DFT results

We ran r2SCAN+SOC on the (100) surface of Pd5Au4Ag2 in P-1, triclinic (slab thickness = 14.3 Å) (remark: doubtful: it includes the strain energy of another functional's geometry) and found that its specific surface energy is 1.60 J/m^2.

When the (11-20) surface of Al2BP2As in P3m1, trigonal (slab thickness = 3.7 Å) is calculated with TPSS (remark: doubtful: it includes the strain energy of another functional's geometry), the specific surface energy is 0.60 J/m^2.

When the (110) surface of CsUAgSe3 in Cmcm (12.1 Å film) is calculated with MACE-MPA-0 (machine-learned potential), the specific surface energy is 0.40 J/m^2.

When the (11-20) surface of SrMgPd2 in R-3m, rhombohedral (slab thickness = 4.5 Å) is calculated with vdW-DF-C09, the specific surface energy is 1.19 J/m^2.

When the (10-10) surface of LuPdAl in P-62m, hexagonal (slab thickness = 12.4 Å) is calculated with r2SCAN+rVV10, the specific surface energy is 1.89 J/m^2.

We ran BLYP on the (100) surface of LaO2 in Immm, orthorhombic (slab thickness = 11.1 Å) (remark: doubtful: it includes the strain energy of another functional's geometry) and found that its specific surface energy is 1.12 J/m^2.

When the (101) surface of RuNi2Al3 in P4/mmm, tetragonal (slab thickness = 11.2 Å) is calculated with r2SCAN, the specific surface energy is 2.60 J/m^2.

When the (100) surface of Ca2Au2Zn in P4/mbm, tetragonal (slab thickness = 3.7 Å) is calculated with HSE06 (remark: doubtful: it includes the strain energy of another functional's geometry), the specific surface energy is 0.75 J/m^2.

We ran r2SCAN on the (100) surface of SrMg2PtIn in I4mm, tetragonal (slab thickness = 13.1 Å) and found that its specific surface energy is 0.83 J/m^2.

When the (001) surface of LaRh4Sn6 in I-42m, tetragonal (slab thickness = 14.4 Å) is calculated with HSEsol (remark: doubtful: it includes the strain energy of another functional's geometry), the specific surface energy is 1.31 J/m^2.

When the (110) surface of VCr2Mn in F-43m, cubic (slab thickness = 10.0 Å) is calculated with rMS-RPBEl (remark: doubtful: it includes the strain energy of another functional's geometry), the specific surface energy is 3.33 J/m^2.

When the (100) surface of TiCo5 in Cmmm, orthorhombic (slab thickness = 3.5 Å) is calculated with PBEsol (remark: doubtful), the specific surface energy is 2.84 J/m^2.

When the (11-20) surface of CaCu2As2 in P-3m1 (8.0 Å film) is calculated with r2SCAN, the specific surface energy is 0.77 J/m^2.

We ran HSE06 on the (11-20) surface of GdTlSe2 in R-3m, rhombohedral (slab thickness = 6.2 Å) (remark: doubtful: it includes the strain energy of another functional's geometry) and found that its specific surface energy is 0.66 J/m^2.

We ran EAM (force field) on the (101) surface of MoCo8 in I4/mmm (12.7 Å film) and found that its specific surface energy is 2.18 J/m^2.

When the (110) surface of Ca2GaSi in Amm2, orthorhombic (slab thickness = 8.9 Å) is calculated with WC (remark: doubtful: it includes the strain energy of another functional's geometry), the specific surface energy is 0.89 J/m^2.